DFT results

## hydroxylated (-111)-oriented monoclinic HfO₂ surface with 2.3 × 10¹⁴ terminal and 2.3 × 10¹⁴ bridging OH per cm², band of the antisymmetric Hf-O stretch of OH bonded to two Hf (mixed with the Hf-F stretch of F bonded to Hf and W; one mode per cell) at the reacting site after the step O-H* + WF6 → O-WF5* + HF, simulation cell of 1.3 nm²
GGA-PBEsol results
remark: other bonds also changed, which the equation doesn't show; the product may have lower forms
avg. bond length (stretching bonds): 2.137 angstrom

## amorphous indium gallium zinc oxide with an atomic ratio of In:Ga:Zn = 1:2:1, O atom (bonded to 3 Ga; 3.69 Å from the defect) at interstitial H (charge -1; as a hydroxyl; nearest metals In at 2.6 Å, In at 2.6 Å, Ga at 2.7 Å, Ga at 2.8 Å and Ga at 3.0 Å)
r²SCAN results
remark: such values missed their lab check; a learned potential made the glass; metals trap two of the electrons, and in HSE06 such forms are almost never as stable as charge +1; includes a lasting rearrangement of the glass
NQCC C_Q for ¹⁷O: 5.23 MHz
EFG asymmetry parameter η: 0.48

## α-Al2O3 [R-3c], Na on Al's site, charge 0, spin 1, about C1 symmetry
PBEsol on HSE06 geometries results
sum of Al atomic spin populations: -0.01 electrons
sum of Na atomic spin populations: 0.02 electrons
sum of O atomic spin populations: 1.99 electrons

## low-density non-crystalline InGaZnO₄ (mass density 5.53 g/cm³), Ga atom (bonded to 5 O; 3.79 Å from the defect) at two interstitial H from a split H2 (charge 0; as one H on metal and a hydroxyl; the metals nearest to either H are Zn at 1.6 Å, Ga at 2.4 Å, Zn at 2.5 Å, Ga at 2.6 Å and Zn at 2.7 Å)
LAK on r2SCAN geometries results
remark: such values missed their lab check; a learned potential made the glass
⁷¹Ga NMR quadrupolar coupling parameter C_Q: 21.4 MHz

## a bilayer of H-WSeTe (Se-W-Te from the bottom) on H-WSeTe (Te-W-Se from the bottom) sliding from AbA BcB to AbA CaC stacking, sites lettered from the bottom, anions in capitals
r2SCAN+rVV10 results
remark: not checked against measurements
sliding energy barrier per unit area: 1.720 meV/Å²
τ_max for interlayer sliding: 440 MPa
2D elastic tensor component C11 of one layer: 114.2 N/m
2D elastic tensor component C12 of one layer: 19.6 N/m

## Ru(0001)-(2×2) with 0.25 ML of O in hcp sites, O atom (bonded to C and Si, and to Ru of the surface; one of 2 alike) of intact adsorbed (3-aminopropyl)triethoxysilane, adsorbed at an areal density of 0.57/nm²
RPBE ΔSCF on r2SCAN+rVV10 geometries results
remark: not checked against measurements
core-level O 1s binding-energy shift (relative to O bonded to C and Si in gaseous APTES, after adding the adsorbate-free surface's work function): 0.11 eV

## bare Al(111), ordered monolayer of the thiol C6H6S (R-SH → RS* + ½ H2, R = phenyl), 4.84 molecules per nm², 2 per cell
rev-vdW-DF2 results
remark: not checked against measurements; a thicker slab binds a little more weakly
energy change per molecule on reaction of the gas with the uncoated surface (negative if energy is released): -1.30 eV
grafting energy per unit area from the vapour onto the ungrafted surface (negative = favourable): -6.3 eV/nm²

## HZO (HfZrO₄) [No. 7], defect pair of Mg incorporated on the Hf sublattice and F incorporated on the O sublattice, polar orthorhombic phase, Hf and Zr in alternate (001) planes, charge 0, spin 1/2, on the O site with 1 Hf and 2 Zr at a mean 2.11 Å, about C1 symmetry, nucleus: F with 2 Zr at 2.11 to 2.25 Å and 1 Mg at 2.28 Å, part of the defect, 3.03 Å from the atom with the most spin
HSE06 results
remark: this charge is never the stable one; in a test radical the isotropic part was over 25% off the all-electron value
a_iso(¹⁹F): -1.03 MHz
anisotropic ¹⁹F hyperfine constant b (A∥ = a + 2b): 4.29 MHz

## ZnSnO₃ glass, reaction Zn-O + NH3 → Zn-NH2 + H-O of one molecule with one Zn-O bond, at one 1.96 Å bond picked for a low product, with the attacked Zn bonded to 4 O, and the leaving O to 3 Zn and 1 Sn at angles of 98°, 109° and 148° to the bond
r2SCAN+rVV10 results
remark: barely checked against measurements; a learned potential made the glass; other bonds change too; probably about 0.2 eV too low, to judge by coupled cluster on molecules; the search is unsure in glasses with a metal; the attacked bond doesn't fully break; includes a lasting rearrangement of the glass
TS energy (relative to the isolated molecule and bare glass): 1.63 eV

## OH-functionalized amorphous SiO₂ at 4.1 OH/nm², etch step (*O)SiF3 + CHF3(g) → *OCHF2 + SiF4(g) (CHF3 breaking the last Si-O back bond; once the site has reacted with 2 HF), Si site with initial Si-F bond lengths of 1.56, 1.57 and 1.57 Å and Si-O of 1.60 Å, cleavage of the 1.60 Å bond, 1.45 nm² surface cell
RPBE//r2SCAN+rVV10 results
remark: not checked against measurements; one patch of a glass that a learned potential made; one site of one small amorphous model; the surface is metastable, as it has a lower form
E_ads = E(surface + reactant) − E(surface) − E(reactant): 0.27 eV
net energy change from isolated reactants to isolated products: 0.04 eV
ΔEr for the most favorable site identified (isolated reactants → isolated products): -0.20 eV
ΔE_rxn from isolated reactants to adsorbed products (before desorption): 0.43 eV

## Y-doped GaN (P63mc, 1.39% of Ga sites substituted, 6.1×10²⁰ cm⁻³), periodic neutral impurities, r2SCAN lattice of the undoped host, spin-orbit coupling neglected
LAK on r2SCAN geometries results
remark: not checked against measurements
rms electron–impurity matrix element times supercell volume at momentum transfer 0.40 Å⁻¹, 0.65 eV from the band edge: 25 eV Å³

## HfSiO₄ glass, reaction Hf-O + H2S → Hf-SH + H-O of one molecule with one Hf-O bond, one bond chosen for product stability, 1.97 Å long, coordination 6 O at the attacked Hf and 2 Hf at the leaving O, angle at that O 107°
PBE0-D3(BJ) on r2SCAN+rVV10 geometries results
remark: not checked against measurements; a learned potential made the glass; other bonds change too; the search is unsure in glasses with a metal
pre-reaction complex (PRC) formation energy from the free gas molecule and the empty glass host: -1.10 eV